First-principles data

C-for-Si substitution in the near-interface region of the SiO2/4H-SiC(1-100) stack, 5.8 Å into the amorphous SiO2 from interface 1, at a site bonded to 4 O, Fermi level at the VBM of 4H-SiC, against graphite and Si | r2SCAN (remark: one site in one model; includes a wider rearrangement of the stack; not converged with the cell's size; not checked against measurements) | formation energy (charge 0) 7.56 eV
bond cleavage in AlH(CH3)2* yielding Al(CH3)2* and H* on the Al/Sc-terminated (111) facet of Al3Sc decorated with Sc adatoms at 10.3 nm⁻², surface cell area 1.16 nm² | harmonic transition-state theory on rev-vdW-DF2 (remark: this method missed its lab check on clean surfaces' barriers; the program warned about an electronic state; it may split as it lands) | log10 of the forward rate constant in s⁻¹ (200 °C) 12.8 | log10 of the forward rate constant in s⁻¹ (300 °C) 13.0 | log10 of the forward rate constant in s⁻¹ (400 °C) 13.1
wurtzite AlN (P63mc), Mg on Al's site next to Zr on Al's site, charge -1, spin 1/2, about Cs symmetry, nucleus: N with 3 Al at 1.86 to 1.87 Å and 1 Zr at 2.25 Å, 2.25 Å from the atom with the most spin | r2SCAN on HSE06 geometries (remark: in a test radical the isotropic part was over 25% off the all-electron value) | isotropic ¹⁴N hyperfine coupling a -0.50 MHz | axial ¹⁴N hyperfine coupling b (A∥ = a + 2b) 1.43 MHz
bixbyite In2O3 (Ia-3, no. 206), N-Al pair (N_O–Al_In), charge +2, spin 1/2, on the In site with 6 O at a mean 2.19 Å, about C1 symmetry, nucleus: In with 5 O at 2.16 to 2.19 Å and 1 N at 2.53 Å, 2.53 Å from the atom with the most spin | PBEsol on HSE06 geometries | quadrupole coupling eQVzz/h of ¹¹⁵In 144 MHz | net spin on the atom (in its Voronoi cell) -0.003 electrons
polar orthorhombic ZrO2 doped with 3.12% Mg (cation-site basis) with both compensating (1.56%) and uncompensated (1.56%) vacancies on the O sites, zero external stress, single Zr31MgO62 SQS cell, concerted ferroelectric switching by O migration across the cation layers via Pbcm | r2SCAN+rVV10 | volume per cation site (at the transition state) 32.95 Å³ | calculated band gap (at the transition state) 1.54 eV
alpha-Al2O3 (R-3c), Ge on Al's site next to N on O's site, charge +1, spin 1/2, about C1 symmetry, nucleus: Al with 5 O at 1.82 to 2.01 Å and 1 N at 2.10 Å, 2.1 Å from the atom with the most spin | HSE06 | quadrupole coupling eQVzz/h of ²⁷Al 3.50 MHz | field-gradient asymmetry η 0.59 | net spin on the atom (in its Voronoi cell) 0.014 electrons | net p spin on the atom (in its PAW sphere) 0.004 electrons | net d spin on the atom (in its PAW sphere) 0.004 electrons
TiAlN2 (I4_1/amd, no. 141), one C atom captured by the Ti monovacancy, C next to 1 N, one Al atom moved from its own site to a site of Ti, host N displaced off the lattice sites, including the vacancy's formation, C taken from diamond, removed Ti referred to the pure element | RPBE on rescaled r2SCAN geometries (remark: not checked against measurements; a site further from the vacancy may bind it more) | solution energy (without zero-point energy) 6.38 eV
GaAlAs2 (P-4m2) with Be on 6.25% of the Al sites (6.8×10²⁰ cm⁻³), ordered alloy, periodic array of neutral dopants, at the undoped r2SCAN lattice, no spin-orbit coupling | r2SCAN (remark: not checked against measurements) | Fermi level below the valence band edge (undoped host with as many holes in jellium) 0.185 eV